Simulation summary

Q: What does BSE on r2SCAN give for (S12)(CO2) (R-3m)?
A: The linear dichroism of the O K edge is 9.31 Mb and the depth of the O K edge's first peak under the conduction band by the Bethe-Salpeter equation is 3.0 eV.

Q: What does BSE on r2SCAN give for Y(O2)F (P-6m2, #187)?
A: The linear dichroism of the O K edge is 18.71 Mb and the depth of the O K edge's first peak under the conduction band by the Bethe-Salpeter equation is 4.5 eV.